Calculations on tetragonal NaAg2BN2 in I4/mmm with PET-OMat-S (machine-learned potential) yield a lowest ω_opt(Γ) (< 0 if imaginary) of -59.70 cm⁻¹.
With GGA-PBEsol, we obtain for orthorhombic InAl3Sb2As2 in Amm2 a lowest ω_opt(Γ) (< 0 if imaginary) of 35.27 cm⁻¹.